| formula | symmetry | system | method | remark | result | experimental value |
|---|---|---|---|---|---|---|
| copper iridium oxide (CuIrO4) | Cmmm | - | r2SCAN | - | energy of the lowest non-ferromagnetic order relative to the ferromagnetic state -33.1 meV per magnetic atom | - |
| ordered TiGe0.5Si1.5 | Pmmn | - | r2SCAN | - | mean E_vac for a set of vacancies 0.63 eV | - |
| potassium sodium oxide (KNaO) | P4/nmm | (001) slab | r2SCAN | - | ionization potential (IP) 1.96 eV | - |
| ordered Mg0.5Zn0.5Te0.5S0.5 | P3m1 | - | r²SCAN+rVV10 | - | mean atomic volume 25.5 Å³/atom | - |
| barium zirconium oxide (Ba6ZrO8) | Fm-3m | - | r2SCAN | - | mean atomic volume 20.9 Å³/atom | - |
| ScSbTe3 | R3m | - | r²SCAN+rVV10 | - | formation energy -0.77 eV per atom | - |
| B2 ScPt | Pm-3m | - | RPA on RPBE's orbitals, for r²SCAN+rVV10's lowest face | - | surface formation energy calculated within the random-phase approximation (RPA) 1.51 J/m2 | - |
| CaZnGe | P63/mmc | - | r2SCAN | - | G-modulus 40 GPa; Young's modulus of elasticity 97 GPa | - |
| BaGeSi | P2_13 | - | r2SCAN | - | total magnetic moment per atom 0.00 μ_B/atom | - |
| Y15FeO16(O2)8 | Cm | - | r2SCAN | - | formation energy -3.09 eV per atom | - |
| chalcopyrite cadmium silicon diarsenide | I-42d | - | derived from a search for surface states (r²SCAN+rVV10) | may differ on a face or cut of like energy | surface-to-bulk band gap ratio (semilocal DFT) 73 % | - |
| sphalerite (zinc(II) sulfide) | - | - | HSE06 | - | calculated bandgap 3.28 eV | band gap = 3.7 eV (zincblende, 300 K) |
| rhodium tin boride (Rh3SnB) | I4/mcm | - | r2SCAN | - | bulk elastic modulus 217 GPa | - |
| potassium copper telluride (KCuTe2) | P4/nmm | - | HSE06 | - | calculated bandgap 0.00 eV | - |
| Ti5Fe3 intermetallic | Im-3m | - | r2SCAN | - | calculated density 5.79 g/cm^3; decomposition energy (negative if stable) 87 meV per atom; atomization energy per atom 4.76 eV per atom; DOS at the Fermi level 0.72 per eV per atom | - |
| SbTeSe4 | P-1 | - | r²SCAN+rVV10 | - | bulk elastic modulus 29 GPa | - |